DFT results

With ωB97M-V//ωB97X-D3(BJ), we obtain for the reactant complex of the gas-phase abstraction Rh(acac)(cod) + CH3 → Rh(cyclo[CH2CH2CHCHCH2CHCHCH])(acac) + CH4 (doublet; acac: acetylacetonate, cod: 1,5-cyclooctadiene) (remark: not checked against measurements) a relative enthalpy at 298 K (vs. separated reactants) of -39.1 kJ mol⁻¹.
Calculations on the reactant complex of the gas-phase oxidative addition NbHCp2 + Si2H6 → NbH(SiH3)2Cp2 (triplet) with PW6B95-D3(BJ)//ωB97X-D3(BJ) (remark: not checked against measurements) yield a relative enthalpy at 298 K (vs. separated reactants) of -18.3 kJ mol⁻¹.
With PW6B95-D3(BJ)//ωB97X-D3(BJ), we obtain for an intermediate of the gas-phase ligand exchange Hf(N(CH3)2)4 + AlI3 → Hf(N(CH3)2)3I + Al(N(CH3)2)I2 (singlet, with both the old and the new bonds, off the path) (remark: not checked against measurements) a relative enthalpy at 298 K (vs. separated reactants) of -205.7 kJ mol⁻¹.
With PW6B95-D3(BJ)//ωB97X-D3(BJ), we obtain for the pre-reaction complex of the gas-phase ligand exchange WH(O)₂Cl + BH₃ → WH₂(O)₂ + BH₂Cl (singlet) (remark: not checked against measurements) a relative enthalpy at 298 K (vs. separated reactants) of -142.6 kJ mol⁻¹.
With ωB97M-V//ωB97X-D3(BJ), we obtain for the product complex for the gas-phase ligand-exchange reaction MoF$_{5}$ + TiCl$_{4}$ → MoClF$_{4}$ + TiCl$_{3}$F (doublet) (remark: not checked against measurements) a relative enthalpy at 298 K (vs. separated reactants) of -58.6 kJ mol⁻¹.
With PW6B95-D3(BJ)//ωB97X-D3(BJ), we obtain for the reactant complex of the gas-phase ligand exchange Ir(cod)Cp + AlCl3 → Ir(cod)Cl + AlCpCl2 (singlet; cod: 1,5-cyclooctadiene) (remark: not checked against measurements) a relative enthalpy at 298 K (vs. separated reactants) of -72.0 kJ mol⁻¹.
Calculations on an intermediate of the gas-phase ligand exchange WOCl4 + In(CH3)3 → WO(CH3)Cl3 + In(CH3)2Cl (singlet, with both the old and the new bonds) with PBE0-D3(BJ)//ωB97X-D3(BJ) (remark: not checked against measurements) yield a relative enthalpy at 298 K (vs. separated reactants) of -17.6 kJ mol⁻¹.
With PW6B95-D3(BJ)//ωB97X-D3(BJ), we obtain for the associated product pair Co(acac)Cl + SiH$_{2}$ClOC(CH$_{3}$)(CHC(CH$_{3}$)(O)) of the gas-phase ligand exchange between Co(acac)2 and SiH$_{2}$Cl$_{2}$ (quartet; acac: acetylacetonate) (remark: not checked against measurements) a relative enthalpy at 298 K (vs. separated reactants) of -52.0 kJ mol⁻¹.
With r2SCAN-D4//ωB97X-D3(BJ), we obtain for the pre-reactive complex for the protonolysis reaction PtH$_{2}$F$_{4}$ + H$_{2}$ → PtH$_{3}$F$_{3}$ + HF in the gas phase (singlet) (remark: not checked against measurements; strong spin-orbit coupling is left out) a relative enthalpy at 298 K (vs. separated reactants) of -43.9 kJ mol⁻¹.
With PBE0-D3(BJ)//ωB97X-D3(BJ), we obtain for the reactant complex of the gas-phase protolysis Al(CH3CH(CH3)O)(CH3)2 + CH3OH → Al(CH3O)(CH3)2 + CH3CH(CH3)OH (singlet) (remark: not checked against measurements) a relative enthalpy at 298 K (vs. separated reactants) of -81.2 kJ mol⁻¹.
With ωB97M-V//ωB97X-D3(BJ), we obtain for the product complex of the gas-phase protolysis Ru(Me-amd)2(CO)2 + HI → Ru(Me-amd)I(CO)2 + HMe-amd (singlet; HMe-amd: N,N'-dimethylacetamidine, Me-amd: N,N'-dimethylacetamidinate) (remark: not checked against measurements) a relative enthalpy at 298 K (vs. separated reactants) of -158.5 kJ mol⁻¹.
With PW6B95-D3(BJ)//ωB97X-D3(BJ), we obtain for the reactant complex of the gas-phase oxidative addition Ir(Me-amd)(CO)2 + N2H4 → Ir(Me-amd)(NH2)2(CO)2 (singlet; Me-amd: N,N'-dimethylacetamidinate) (remark: not checked against measurements) a relative enthalpy at 298 K (vs. separated reactants) of -22.9 kJ mol⁻¹.
With PBE0-D3(BJ)//ωB97X-D3(BJ), we obtain for the pre-reactive complex in the gas-phase insertion reaction of AlH(CH$_{3}$)$_{2}$ with SiHCl to give Al(SiH$_{2}$Cl)(CH$_{3}$)$_{2}$ (singlet) (remark: not checked against measurements) a relative enthalpy at 298 K (vs. separated reactants) of -122.3 kJ mol⁻¹.
With ωB97M-V//ωB97X-D3(BJ), we obtain for the reactant complex of the gas-phase protolysis ScCp2Cl + CH3OH → Sc(CH3O)Cp2 + HCl (singlet) (remark: not checked against measurements) a relative enthalpy at 298 K (vs. separated reactants) of -80.7 kJ mol⁻¹.
With ωB97M-V//ωB97X-D3(BJ), we obtain for an intermediate of the gas-phase silylation Cu(dmap)2 + SiH2Cl2 → Cu(SiHCl2)(dmap) + Hdmap (doublet, whose only reacting bonds are the old Cu-O and the new H-O; Hdmap: 1-dimethylamino-2-propanol, dmap: 1-dimethylamino-2-propoxide) (remark: not checked against measurements) a relative enthalpy at 298 K (vs. separated reactants) of 36.1 kJ mol⁻¹.
With PBE0-D3(BJ)//ωB97X-D3(BJ), we obtain for the pre-reactive complex for the protonolysis reaction MoClF$_{3}$ + HF → MoF$_{4}$ + HCl in the gas phase (triplet) (remark: not checked against measurements) a relative enthalpy at 298 K (vs. separated reactants) of -30.5 kJ mol⁻¹.